Rb2Li2SeS (P21/m) (2 + 2 superlattice) was studied in DFT-r2SCAN, where its Se–neighbour distance averaged over the 4 closest atoms equals 2.665 Å and its S–neighbour distance averaged over the 4 closest atoms equals 2.552 Å.
Cd2Hg2S2TeSe (Pm, no. 6) (superlattice, 1/1 stacking) was studied in DFT-PBE, where its Se–neighbour distance averaged over the 4 closest atoms equals 2.707 Å and its Te–neighbour distance averaged over the 4 closest atoms equals 2.809 Å.
CdMg3Se2S2 (Cm, no. 8) (superlattice, 1/1 stacking) was studied in DFT-r2SCAN, where its Se–neighbour distance averaged over the 4 closest atoms equals 2.566 Å and its S–neighbour distance averaged over the 4 closest atoms equals 2.502 Å.
Within DFT-r2SCAN, CdHg2Zn3Se3S3 (Cm, no. 8) (superlattice, 2/2 stacking) is found to have a Se–neighbour distance averaged over the 4 closest atoms of 2.546 Å and a S–neighbour distance averaged over the 4 closest atoms of 2.476 Å.
Within DFT-r2SCAN, CdMg3Se4 (Cm, no. 8) is found to have a Se–neighbour distance averaged over the 4 closest atoms of 2.594 Å.